We ran r2SCAN+rVV10 on AlN(10-10) with OH singly capping each uppermost Al and H singly capping each uppermost N, 4.3 OH per nm² of which are substituted by Br (lateral cell area of 0.93 nm²) (remark: the starting surface has a lower form) and found that its q_Br from Bader charge analysis, averaged over added Br with 1 Al in the first coordination shell is -0.79 e and its average Br-Al distance for added Br with 1 bonded Al neighbors is 2.304 Å.
When polar orthorhombic (Pca21) Hf0.5Zr0.5O2 with Y on 12.5% of the cation sites and F on 6.25% of the anion sites (stress-free, one quasi-random Hf14Zr14Y4O60F4 cell) is calculated with DFT-PBEsol (remark: not checked against measurements), the computed band gap (counting any defect levels) is 4.0 eV.
We ran DFT-r2SCAN on the As recoil in AlAs (F-43m, cubic) (4-fold coordinated by Al, 144 atoms in the cell, 0 K, knock-on direction ≈3° from [-1-1-1] and 3° from an outward bond vector, Al atom 2.5 Å ahead and 0.1 Å off that line, one run with recoil energy 11.9 eV) (remark: not checked against measurements) and found that its stored defect energy after relaxation is 5.43 eV.
We ran rev-vdW-DF2 on the bond-breaking step MoCl4* → MoCl3* + Cl* on silicon-precovered molybdenum (321), 5.4 Si nm⁻² (simulation cell of 1.11 nm² in the surface plane) (remark: this method missed its lab check on clean surfaces' barriers) and found that its ETS − E(gas-phase reactant) is -3.77 eV and its change in apparent activation energy relative to the clean surface, both measured from the gas phase is 2.13 eV.
When the Al-N pair (Al(Mg)–N(O)) in periclase (MgO) (charge +1, spin 1/2, about C2v symmetry, nucleus: Mg with 5 O at 2.10 to 2.11 Å and 1 N at 2.24 Å, 2.24 Å from the atom with the most spin) is calculated with PBEsol on HSE06 geometries, the ²⁵Mg quadrupolar coupling constant CQ is 0.35 MHz and the ∫(ρ↑ − ρ↓) dV over the atom's Voronoi cell is -0.003 electrons.
We ran ωB97M-V//ωB97X-D3(BJ) on the homogeneous gas-phase protolytic reaction between SiHCl(CH3)2 and H2 producing SiH2ClCH3 and CH4 and found that its reaction enthalpy ΔHr (298 K) is -4.4 kJ mol⁻¹, its Gibbs free energy change for the reaction at 100 °C and 1 bar is -11.4 kJ mol⁻¹, its Gibbs free energy change for the reaction at 200 °C and 1 bar is -12.7 kJ mol⁻¹, its Gibbs free energy change for the reaction at 300 °C and 1 bar is -13.6 kJ mol⁻¹ and its Gibbs free energy change for the reaction at 400 °C and 1 bar is -14.1 kJ mol⁻¹.
We ran transition-state theory on r2SCAN+rVV10 on the reaction O-SiH3* + H2O → O-SiH2(OH)* + H2 (co-reactant's ligand exchange; following O-H* + SiH3(NiPr2) → O-SiH3* + HNiPr2; the grafted Si is bonded to one O of the surface) on hydroxylated α-Al2O3(0001), with 15.3 bridging OH per nm² (1.37 nm² cell) (remark: this method missed its lab check on barriers) and found that its log10(kf/s⁻¹) at 300 °C starting from the adsorbed pre-reaction complex is -2.2 and its log10(kf/s⁻¹) at 400 °C starting from the adsorbed pre-reaction complex is -0.3.
When an O atom (of a hydroxyl; neighbours Ga at 2.05 Å (which has 6 O), Ga at 2.12 Å (5 O), Ga at 2.19 Å (5 O); H at 0.979 Å; 0.98 Å from the defect) at interstitial H (charge +1; as a hydroxyl; nearest metals Ga at 2.5 Å, Ga at 2.5 Å, Ga at 2.6 Å, Ga at 2.8 Å and Ga at 2.8 Å) in amorphous Ga2O3 (1 eV broadening, energy scale calibrated to ZnO's measured peak) is calculated with r2SCAN with a full core hole (remark: not checked against measurements; a learned potential made the glass), the O K-edge peak absorption cross section (single peak) is 1.73 Mb.
We ran RPBE//r2SCAN+rVV10 on the reaction O-H* + Ga(NMe2)3 → O-Ga(NMe2)2* + HNMe2 (first ligand exchange) on hydroxylated rutile SnO2(110), with 4.7 terminal OH and 4.7 bridging OH per nm² (1.29 nm² cell) (remark: not checked against measurements; charge probably enters the slab's conduction band, so it's sensitive to the k-mesh and method; sensitive to the slab's thickness) and found that its adsorption energy of the reactant before it reacts (negative values mean binding) is 0.14 eV.
We ran transition-state theory on r2SCAN+rVV10 on the etch step (*Ge)GeH3 + HCl(g) → *GeH + GeH3Cl(g) (HCl breaking the last Ge-Ge back bond) on H-terminated Ge(111) (one H per surface Ge atom) (periodic slab with a lateral area of 1.25 nm²) (remark: this method missed its lab check on barriers) and found that its log10 of the elementary-step rate per free surface site in s⁻¹ from the gas at p = 1 Torr and T = 25 °C is -21.0, its log10 of the elementary-step rate per free surface site in s⁻¹ from the gas at p = 1 Torr and T = 250 °C is -11.0, its log10 of the elementary-step rate per free surface site in s⁻¹ from the gas at p = 1 Torr and T = 600 °C is -5.6 and its log₁₀[k(25 °C)/s⁻¹] for reaction from the adsorbed complex is -15.2.
When a surface Si atom (bonded to 4 O, and to N of the adsorbate; 1.2 Å below the adsorbate-free surface's top heavy atom) beside intact adsorbed HfCp(NMe2)3 on SiO2 (amorphous, 4.1 surface F per nm²) (at a coverage of 0.69/nm²) is calculated with r2SCAN on r2SCAN+rVV10 geometries (remark: one small patch, and a learned potential made the glass; the surface is metastable, as it has a lower form), the atoms-in-molecules (AIM) charge on Si in the ground state is 3.21 e and the q_Bader(Si) with the core hole (hole charge included) is 3.28 e.
We ran r2SCAN+rVV10//rev-vdW-DF2 on the reaction Al(CH3)2Cl* → Al(CH3)Cl* + CH3* on Al-terminated γ-TiAl(110) precovered with 17.5 Al per nm² (simulation cell of 1.37 nm² in the surface plane) (remark: the same calculation in rev-vdW-DF2 missed its lab check on clean surfaces' barriers; the barrier may be too high, as the path starts above the reactants' lowest state; the slab's lower magnetic state isn't used) and found that its ETS − E(gas-phase reactant) is -0.65 eV and its change in apparent activation energy relative to the clean surface, both measured from the gas phase is 0.73 eV.
When Pt diffusing interstitially in NbC (Fm-3m, cubic) is calculated with optB86b-vdW on r2SCAN geometries (remark: not checked against measurements), the 3D migration barrier is 3.15 eV, the highest saddle-point energy along the Pt diffusion path relative to bulk Pt is 10.38 eV, the energy of the true interstitial relative to the lowest-energy configuration, in which it occupies a host site is 1.28 eV and the activation energy for migration as a true interstitial, with no stop on a host atom's site is 1.87 eV.
We ran DFT-r2SCAN on an extra Ni atom in amorphous WO3 (charge +2, mean over cells) (remark: not checked against measurements; a learned potential made the glass) and found that its migration barrier over 10 Å from the lowest-energy site is 1.97 eV.
When an SnS-type monolayer of SnGeSe2 (Ge and Se above, Sn and Se below) (in a form that is relaxed from a start with the two planes slid opposite ways, and the metals close together between the chalcogens, on the polar form's lattice) is calculated with DFT-PBEsol (remark: not checked against measurements), the ΔE vs. the polar structure is 142.31 meV per 4-atom cell.
When the aqueous cleavage of the Si-Si bond of SiH2-SiH2 in the ring SiH2(SiH2)5 (a cluster model of amorphous silicon) by F⁻ (3 further explicit waters, etchant at 1 mol/L, associative path) is calculated with PBE0-D3(BJ)/SMD//B3LYP-D4 (remark: this method missed its lab check), the largest free energy barrier at 25 °C measured from the reactants or any preceding minimum is 101.2 kJ mol⁻¹ and the log10 k (Eyring, per bond, k in s⁻¹, 25 °C, 1 M etchant) is -4.9.
When Ti incorporated on the La sublattice in A-type La2O3 (total magnetic moment 1 μB for q = 0 and 0 μB for q = -1, metastable configuration at q = 0) is calculated with DFT-r2SCAN (remark: the spin is unsure; from an extrapolated curve; such values missed their lab check), the Franck–Condon shift dFC in charge state -1, from the geometry of charge state 0 is 1.07 eV.
We ran r2SCAN+rVV10 on the reaction N-AlMe(OiPr)* + N2H4 → N-Al(OiPr)(NHNH2)* + CH4 (co-reactant's ligand exchange; following N-H* + AlMe2(OiPr) → N-AlMe(OiPr)* + CH4; the grafted Al is bonded to one N and two NH2 of the surface) on β-Si3N4(0001) with 6.0 NH2 and 6.0 NH per nm² (1.50 nm² cell) (remark: not checked against measurements) and found that its ΔE_ads of the pre-reaction complex (negative when bound) is -0.56 eV, its final-state energy with the by-product desorbed, referenced to the isolated reactants is -1.07 eV, its net energy change for adsorption plus surface reaction, starting from separated reactants and excluding product desorption is -1.24 eV and its gaseous product desorption energy is 0.17 eV.
We ran a mean-field microkinetic model on rev-vdW-DF2 (worse than guessing on published processes) on plasma-free ALD of copper onto Cu(111) with sequential [Cu(iPr-amd)]2 and then N2H4 exposures (doses: 10 Pa for 2 s then 100 Pa for 10 s, with 5 s purges, iPr-amd: N,N'-diisopropylacetamidinate) (remark: this model missed its lab check; the precursor already loosens a ligand as it lands; the model has no sink for the precursor's carbon, so any that stays limits growth; unlimited, CVD-like growth from an endless supply of gas, with solid C favoured) and found that its net per-cycle Cu growth at 400 °C is 21000 atoms/nm².
When Au on Ga's site in Ga3AlP4 (P-43m) (an ordered alloy) is calculated with DD-RSH-CAM, the maximum stable charge state, q_max is 1 e and the lowest value of q among the stable charge states is -2 e.
When an O atom (bonded to 3 In and 1 Ga; 3.97 Å from the defect) at an O vacancy (charge +2; the missing O was bonded to 2 In and 1 Ga; nearest metals In at 2.1 Å, In at 2.7 Å, Ga at 3.0 Å, Ga at 3.0 Å and Ga at 3.2 Å) in a-In-Ga-O (cation ratio In:Ga = 1:1) is calculated with HSE06 on r2SCAN geometries (remark: such values missed their lab check; a learned potential made the glass; includes a lasting rearrangement of the glass), the ¹⁷O quadrupolar coupling constant C_Q is 1.80 MHz.
We ran TASK on interstitial C near the interface of SiO2 on the polar faces of 4H-SiC (model 3) (0.6 Å into the amorphous SiO2 from interface 2, the C face, (000-1), of 4H-SiC against SiO2, bonded to 1 C + 1 O at charge +2, bonded to 1 C + 1 H + 2 Si at charge -2) (remark: one site in one model; includes a wider rearrangement of the stack; the defect moves or rebonds away from this site; not converged with the cell's size; the same calculation in HSE06 missed its lab check) and found that its U_eff (q = +1) is 0.43 eV and its U_eff (q = 0) is 1.18 eV.
When the aqueous cleavage of the Si-O bond of Si(OH)3-OB(OH)3⁻ (a cluster model of borosilicate glass) by HF with HCl (1 M pre-complexed etchant, +3 explicit H2O, associative route) is calculated with ωB97M-V/SMD//B3LYP-D4 (remark: this method missed its lab check), the electronic energy change from the isolated reactants to intermediate 3 (adduct) is -88.7 kJ mol⁻¹, the electronic energy ΔE of transition state 4 (H transfer) with respect to the free reactants is -88.3 kJ mol⁻¹, the relative electronic energy of intermediate 4 (adduct, separated reactants = 0) is -113.8 kJ mol⁻¹, the electronic energy change from the separated reactants to the fifth transition state (silicon–oxygen bond cleavage) is -98.7 kJ mol⁻¹ and the electronic energy of the post-reactive complex measured from the reactants at infinite separation is -129.8 kJ mol⁻¹.
When SiC (F-43m, cubic) (sheared along [001] on (110), cell otherwise free to relax) is calculated with DFT-r2SCAN, the d(Si–C) of the most stretched bond at shear strain γ = 17.5% is 2.036 Å, the d(Si–C) of the most stretched bond at shear strain γ = 21% is 2.090 Å, the d(Si–C) of the most stretched bond at shear strain γ = 24.5% is 2.160 Å, the d(Si–C) of the most stretched bond at shear strain γ = 25.7% is 2.204 Å, the d(Si–C) of the most stretched bond at shear strain γ = 26.2% is 2.222 Å and the d(Si–C) of the most stretched bond at shear strain γ = 27.1% is 2.257 Å.
When Co(0001) (FM state) with Zr on one Co site 4.0 Å deep is calculated with rev-vdW-DF2 (remark: this method missed its lab check on pure metals), the incorporation energy of Zr in place of Co with respect to crystalline Zr and ferromagnetic crystalline Co is 0.29 eV.
We ran r2SCAN ΔSCF on r2SCAN+rVV10 geometries on an O atom (in CO; bonded to C) of the adsorbed product of the step Ru(dmbd)(CO)3 → Ru(dmbd)(CO)2* + CO* (dmbd = 2,3-dimethylbutadiene) on (2×2) phase of fcc-site O on Pt(111) at 1/4 ML coverage (at a coverage of 0.94/nm²) (remark: its lab check passed, but had no case like this; the program warned about the relaxation's electronic state; the product may have lower forms) and found that its O 1s core-level binding energy (CLBE, Fermi-level reference, aligned to one measured peak) is 532.80 eV.
We ran r2SCAN+rVV10 on the band of the rock of CH2 bonded to two C (mixed with the rock of CH3 bonded to C; one mode per cell) at the reacting site after the step O-H* + Ru(EtCp)(dmpd) → O-Ru(EtCp)* + Hdmpd (dmpd = 2,4-dimethylpentadienyl) on hydroxylated monoclinic HfO2(-111) with terminal and bridging OH densities of 2.3 and 2.3 nm⁻² respectively (lateral cell size 1.3 nm²) (remark: such values missed their lab check in r2SCAN+rVV10; the product may have lower forms) and found that its harmonic vibrational wavenumber ν̃ is 790 cm⁻¹ and its harmonic band position after H → D exchange is 614 cm⁻¹.
We ran DFT-HSE06 on the B-F pair (B(Ga)–F(i)) in wurtzite GaN (charge 0, spin 1/2, about Cs symmetry, nucleus: N with 3 Ga at 1.90 to 1.92 Å and 1 F at 2.00 Å, with the most spin) and found that its l = 1 component of the spin population in the atom's PAW sphere is 0.562 electrons.
When a Zn atom (neighbours O at 1.90, 1.94 and 1.99 Å; H at 1.81 Å; nearest metal Zn at 2.88 Å; 1.74 Å from the defect) at an O vacancy holding one H (charge +1; as H on metal; the missing O was bonded to 2 In and 2 Zn; nearest metals Zn at 1.7 Å, In at 2.0 Å, In at 2.6 Å, Zn at 2.8 Å and Zn at 3.0 Å) in a-InGaZnO (In:Ga:Zn = 5:1:6) is calculated with HSE06 ΔSCF on r2SCAN geometries (remark: not checked against measurements; a learned potential made the glass; without the cell's charged background, about 0.2 eV higher per unit of positive charge), the Zn 2p chemical shift in binding energy, referenced to the average of all Zn sites in the defect-free film is 0.27 eV.
When the band of the antisymmetric C-H stretch of CH3 bonded to three Ru (one mode per cell) at the reacting site after the step AlMe3 → AlMe2* + Me* on Ru(0001) covered by a quarter monolayer of hcp-hollow O in a (2×2) structure (lateral cell size 1.0 nm²) is calculated with DFT-PBEsol (remark: not checked against measurements; the product may have lower forms), the IR intensity per cell with the field normal to the surface is 0.1 km/mol.
When a C atom (bonded to H, 2 C and Zr; one of 5 alike) of intact adsorbed ZrCp(NMe2)3 on F/Si(100)-(2×1) (1 ML, one F per dimer atom) (at a coverage of 0.85/nm²) is calculated with PBEsol ΔSCF on r2SCAN+rVV10 geometries (remark: its lab check passed, but had no case like this; at best metastable, as a reacted form is lower), the EB(C 1s) (adsorbate-free surface E_vac = 0, calibrated to one experimental line) is 290.73 eV.
When the reaction Ru(acac)2(CO)2* → Ru(acac)(CO)2* + acac* on Al-terminated RuAl(100) precovered with 14.9 Al per nm² (1.61 nm² cell, acac: acetylacetonate) is calculated with optB88-vdW//rev-vdW-DF2 (remark: the same calculation in rev-vdW-DF2 missed its lab check on clean surfaces' barriers; the layer is metastable; DFT didn't follow the whole path), the ETS − E(gas-phase reactant) is -1.38 eV.